DFT results

Calculations on Ge on S's site in 2H-WS2 (P63/mmc) with r2SCAN+rVV10 with HSE06 band edges (remark: may be too deep; only probably shallow) yield a transition level above valence band (0/-1) of 0.04 eV and a transition level below conduction band (0/-1) of 1.54 eV. With r2SCAN+rVV10 with spin–orbit coupling, we obtain for N on an outer site of S in free-standing monolayer TiS3 (remark: such values missed their lab check) a transition level above valence band (+1/0) of -0.51 eV, a transition level below conduction band (+1/0) of 1.03 eV, a transition level relative to the vacuum level (+1/0) of -6.09 eV, a transition level above valence band (0/-1) of 0.32 eV, a transition level below conduction band (0/-1) of 0.20 eV and a transition level relative to the vacuum level (0/-1) of -5.27 eV. Calculations on B on P's site in free-standing monolayer phosphorene with dielectric-dependent range-separated hybrid r2SCAN (remark: such values missed their lab check) yield a transition level above valence band (0/-1) of 1.73 eV, a transition level below conduction band (0/-1) of 0.42 eV and a transition level relative to the vacuum level (0/-1) of -4.03 eV. With r2SCAN with HSE06 band edges + a hydrogenic model with r2SCAN's band mass, we obtain for hafnium at the barium position in tetragonal perovskite BaTiO₃ (remark: the perfect host is probably unstable at 0 K; spin-orbit coupling matters here, and is left out; less sure for a partly filled d or f shell; the host's gap is unsure) a transition level above valence band (+2/+1) of 3.30 eV, a transition level below conduction band (+2/+1) of 0.00 eV, a transition level above valence band (+1/0) of 3.31 eV and a transition level below conduction band (+1/0) of 0.00 eV. Calculations on boron at the oxygen position in wurtzite BeO with DD-RSH-CAM (remark: an unsure finite-size correction; the host's gap may be too wide) yield a transition level above valence band (+5/+3) of 3.49 eV and a transition level below conduction band (+5/+3) of 8.18 eV. With r2SCAN+rVV10 with spin–orbit coupling, we obtain for O on an outer site of N in free-standing monolayer MoSi2N4 (remark: a shallow level, mostly set by the cell's size; depends on the cell's size; such values missed their lab check) a transition level above valence band (+1/0) of 1.56 eV, a transition level below conduction band (+1/0) of 0.35 eV and a transition level relative to the vacuum level (+1/0) of -3.92 eV. With DD-RSH-CAM, we obtain for selenium at the oxygen position in rutile SnO₂ (remark: an unsure finite-size correction; the host's gap may be too wide) a transition level above valence band (+6/+4) of 1.81 eV. With DD-RSH-CAM, we obtain for scandium at the tungsten position in 2H-WSe₂ (remark: less sure for a partly filled d or f shell; a charge may not be stable; this method missed its lab check) a transition level above valence band (-2/-3) of 1.46 eV and a transition level below conduction band (-2/-3) of 0.05 eV. With HSE06, we obtain for chromium at the germanium position in alpha-GeTe (remark: spin-orbit coupling matters here, and is left out; less sure for a partly filled d or f shell; this method missed its lab check) a transition level above valence band (0/-1) of 0.50 eV and a transition level below conduction band (0/-1) of 0.23 eV. With r2SCAN+rVV10 with HSE06 band edges, we obtain for interstitial N in In4AsP3 (P-43m) (an ordered alloy) (remark: a lower state may be missing) a transition level above valence band (+1/0) of 0.36 eV and a transition level below conduction band (+1/0) of 0.78 eV. With HSE06, we obtain for tantalum at the hafnium position in hafnium oxide HfO₂ (Pca2₁, orthorhombic) (spin magnetic moments of 1 and 0 μB in charge states -2 and -3, respectively, metastable in charge state -3) (remark: one charge is never the lowest (negative U)) a transition level above valence band (-2/-3) of 5.31 eV and a transition level below conduction band (-2/-3) of 0.78 eV. With HSE06, we obtain for rhodium at the silicon position in β-Si₃N₄ (remark: less sure for a partly filled d or f shell; the host's gap may be too narrow) a transition level above valence band (-2/-4) of 4.69 eV and a transition level below conduction band (-2/-4) of 1.07 eV. Calculations on niobium at the hafnium position in zircon-type HfSiO₄ with G0W0 from r2SCAN + r2SCAN relaxation energies (remark: less sure for a partly filled d or f shell; the host's gap may be too narrow; not converged with the cell's size; not checked against measurements) yield a transition level above valence band (+1/0) of 4.15 eV. Calculations on a carbon vacancy defect next to magnesium at the silicon position in 4H-SiC (on a hexagonal Si lattice site and a quasi-cubic C lattice site, total spin moment 1 μB in the +1 charge state and 0 μB in the 0 charge state) with DD-r2SCAN yield a transition level above valence band (+1/0) of 0.50 eV and a transition level below conduction band (+1/0) of 3.00 eV. With r2SCAN+rVV10 with spin–orbit coupling, we obtain for H_S defect in a free-standing 1T-HfS₂ monolayer (remark: a shallow level, mostly set by the cell's size; depends on the cell's size; such values missed their lab check) a transition level above valence band (+1/0) of 1.33 eV, a transition level below conduction band (+1/0) of 0.23 eV and a transition level relative to the vacuum level (+1/0) of -5.31 eV. Calculations on sulfur at the nitrogen position in aluminum nitride AlN with HSE06 (remark: a less sure level; may be too shallow; the host's gap may be too narrow; this method missed its lab check) yield a transition level above valence band (+1/0) of 5.31 eV and a transition level below conduction band (+1/0) of 0.29 eV. With HSE06, we obtain for chlorine at the oxygen position in zirconium oxide ZrO₂ (Pca2₁, orthorhombic) (site 4a, local environment Zr: 3, O: 1, mean bond length at the site 2.23 Å) (remark: the carriers may be the host's own; may be too deep; a charge may not be stable; the host's gap may be too narrow; this method missed its lab check) a transition level above valence band (+1/0) of 4.97 eV, a transition level below conduction band (+1/0) of 0.56 eV, a transition level above valence band (0/-1) of 4.97 eV and a transition level below conduction band (0/-1) of 0.56 eV. Calculations on the (O₂)_Se substitutional defect in an isolated InSe monolayer with rev-vdW-DF2 (remark: such values missed their lab check) yield a transition level above valence band (0/-2) of 2.06 eV, a transition level below conduction band (0/-2) of -0.60 eV and a transition level relative to the vacuum level (0/-2) of -4.10 eV. With r2SCAN, we obtain for C on As's site next to a vacancy of As in zinc-blende GaAs (F-43m) (in its lowest form at each charge) (remark: the pair may not be bound) a transition level above valence band (0/-2) of 0.88 eV, a pressure coefficient of the transition level's height above the valence band (0/-2) of -43 meV/GPa and a pressure coefficient of the transition level's depth below the conduction band (0/-2) of 153 meV/GPa. With r2SCAN, we obtain for phosphorus at the silicon position in quartz (SiO₂) (P3₂21, trigonal) (spin magnetic moments of 1 and 0 μB in charge states 0 and -1, respectively, metastable in charge state -1) (remark: one charge is never the lowest (negative U); this method missed its lab check) a transition level above valence band (0/-1) of 4.80 eV and a transition level below conduction band (0/-1) of 1.81 eV. Measurements on Si (Fd-3m) find a defect level above the valence band of 0.31 eV (for Zn, 300 K, acceptor). Calculations on zinc on a lattice site in Si (global-minimum configuration found for each charge state) with HSE06 (remark: the spin is unsure) yield a transition level above valence band (0/-1) of 0.32 eV, a pressure coefficient of the transition level's height above the valence band (0/-1) of -5 meV/GPa and a pressure coefficient of the transition level's depth below the conduction band (0/-1) of -13 meV/GPa. Calculations on gold at the indium position in indium phosphide InP with G0W0 from r2SCAN + r2SCAN+rVV10 relaxation energies (remark: spin-orbit coupling matters here, and is left out; less sure for a partly filled d or f shell; not converged with the cell's size; not checked against measurements) yield a transition level above valence band (-1/-2) of 0.95 eV. With r2SCAN+rVV10 with HSE06 band edges + a hydrogenic model with r2SCAN's band mass, we obtain for Mg on Al's site in AlSb (F-43m) (remark: spin-orbit coupling matters here, and is left out; this method missed its lab check) a transition level above valence band (0/-1) of 0.06 eV and a transition level below conduction band (0/-1) of 1.70 eV. Calculations on Sn on Te's site in free-standing monolayer 2H-MoTe2 with HSE06 (remark: a charge is only barely stable; such values missed their lab check) yield a transition level above valence band (+1/0) of 0.08 eV, a transition level below conduction band (+1/0) of 1.49 eV and a transition level relative to the vacuum level (+1/0) of -5.14 eV. Calculations on an aluminum vacancy defect next to nitrogen at the oxygen position in theta-Al₂O₃ (global-minimum configuration found for each charge state) with r2SCAN (remark: not checked against measurements) yield a transition level above valence band (0/-2) of 1.70 eV, a pressure coefficient of the transition level's height above the valence band (0/-2) of -8 meV/GPa and a pressure coefficient of the transition level's depth below the conduction band (0/-2) of 53 meV/GPa. Calculations on an interstitial hydrogen atom next to a silicon vacancy defect in zinc-blende SiGe (ordered alloy, ground-state structure in each charge state) with r2SCAN (remark: the spin is unsure; not checked against measurements) yield a transition level above valence band (0/-1) of 0.28 eV, a pressure coefficient of the transition level's height above the valence band (0/-1) of -3 meV/GPa and a pressure coefficient of the transition level's depth below the conduction band (0/-1) of -15 meV/GPa. With HSE06 on r2SCAN geometries, we obtain for antimony interstitial in hydrogenated SiCN glass, 39 at.% hydrogen (ground-state site in each structural model, averaged over models) (remark: not checked against measurements; the glass is a bond-switching model; inside a band) a transition level above valence band (+3/+2) of -0.20 eV. With r2SCAN+rVV10 with spin–orbit coupling, we obtain for H on N's site in free-standing monolayer h-BN (remark: such values missed their lab check) a transition level above valence band (+2/+1) of -1.02 eV, a transition level relative to the vacuum level (+2/+1) of -7.07 eV, a transition level above valence band (+1/0) of -0.19 eV, a transition level relative to the vacuum level (+1/0) of -6.23 eV, a transition level above valence band (0/-1) of 4.86 eV and a transition level relative to the vacuum level (0/-1) of -1.19 eV. With dielectric-dependent range-separated hybrid r2SCAN, we obtain for an extra Se atom on the surface of free-standing puckered monolayer GeSe (remark: one charge is never the lowest in HSE06 (negative U); a charge is only barely stable; such values missed their lab check) a transition level above valence band (0/-1) of 1.97 eV, a transition level below conduction band (0/-1) of 0.68 eV and a transition level relative to the vacuum level (0/-1) of -3.54 eV. Calculations on ruthenium at the gallium position in gallium antimonide GaSb with DD-RSH-CAM (remark: an unsure finite-size correction; spin-orbit coupling matters here, and is left out; less sure for a partly filled d or f shell; a charge may not be stable; not converged with the cell's size) yield a transition level above valence band (0/-1) of 0.78 eV, a transition level below conduction band (0/-1) of 0.24 eV, a transition level above valence band (-1/-2) of 0.90 eV and a transition level below conduction band (-1/-2) of 0.11 eV. With HSE06, we obtain for Fe on Ga's site in InGaZnO4 (P2/m) (with its cations ordered, in its lowest form at each charge) (remark: not checked against measurements) a transition level above valence band (+1/0) of 0.64 eV, a pressure coefficient of the transition level's height above the valence band (+1/0) of 6 meV/GPa and a pressure coefficient of the transition level's depth below the conduction band (+1/0) of 17 meV/GPa. With DD-RSH-CAM, we obtain for an interstitial tantalum atom in indium aluminum arsenide In₃AlAs₄ (P4̄3m, cubic) (alloy with ordered site occupancies) (remark: a lower state may be missing; spin-orbit coupling matters here, and is left out; less sure for a partly filled d or f shell; this method missed its lab check) a transition level above valence band (+4/+3) of 0.34 eV and a transition level below conduction band (+4/+3) of 0.81 eV.